{"formula": "2H-aluminum nitride", "case": "Mg-for-Al substitution next to a B-for-Al substitution, charge +1, spin 1, about Cs symmetry, nucleus: B with 3 N at 1.48 to 1.53 Å, part of the defect, 2.76 Å from the atom with the most spin", "xc": "HSE06", "remark": "in a test radical the isotropic part was over 25% off the all-electron value", "isotropic ¹¹B hyperfine coupling a [MHz]": 0.11, "axial ¹¹B hyperfine coupling b (A∥ = a + 2b) [MHz]": 0.29}
{"formula": "boron nitride", "sg": "#216", "case": "S-for-N substitution next to an O-for-N substitution, charge +1, spin 1/2, about Cs symmetry, nucleus: B with 3 N at 1.53 to 1.54 Å and 1 S at 1.79 Å, 2.95 Å from the atom with the most spin, mean of 2 alike", "xc": "PBEsol on HSE06 geometries", "remark": "this charge is never the stable one", "isotropic ¹¹B hyperfine coupling a [MHz]": 4.07, "axial ¹¹B hyperfine coupling b (A∥ = a + 2b) [MHz]": 1.52, "quadrupole coupling eQVzz/h of ¹¹B [MHz]": 0.88, "net spin on the atom (in its Voronoi cell) [electrons]": 0.018}